Simulation summary

r2SCAN predicts that the Moᵢ defect in gallium(III) nitride (q = +4) (remark: such values missed their lab check) has an initial-state N 1s core-level binding energy shift relative to the pristine crystal for an atom 1.8 Å from the defect center of 3.14 eV, an initial-state E_B(defective) − E_B(pristine) for N 1s, averaged over 2 atoms 2.2 Å from the defect center of 2.43 eV, an initial-state E_B(defective) − E_B(pristine) for N 1s, averaged over 2 atoms 2.3 Å from the defect center of 2.30 eV, an initial-state N 1s core-level binding energy shift relative to the pristine crystal for an atom 2.9 Å from the defect center of 1.79 eV and an initial-state N 1s core-level binding energy shift relative to the pristine crystal for an atom 3.6 Å from the defect center of 1.45 eV.
r2SCAN predicts that N on B's site next to O on N's site in h-BN (P63/mmc) (at the measured lattice, charge -1) (remark: such values missed their lab check) has an initial-state N 1s core-level binding energy shift relative to the pristine crystal for an atom 3.6 Å from the defect center of -1.07 eV.
r2SCAN predicts that Sc on Al's site next to Si on Al's site in wurtzite AlN (P63mc) (charge +1) (remark: such values missed their lab check) has an initial-state N 1s core-level binding energy shift relative to the pristine crystal for an atom 3.4 Å from the defect center of 0.76 eV and an initial-state N 1s core-level binding energy shift relative to the pristine crystal for an atom 3.5 Å from the defect center of 0.14 eV.